revTPSS run on ordered MgTe0.25Se0.75 [R3m, #160] finished: hole eff. mass (directional harmonic avg.) = 0.517 m_e